Computed values

Q: What does PBEsol give for ordered Mg₀.₅Zn₀.₅O in Pmn2₁, #31?
A: The energy relative to the Pmc21 order is 2.059 meV/atom.

Task: estimate the PBEsol result for Hg2SSe in Cc.
Answer: energy relative to the Pmc21 order 2.377 meV/atom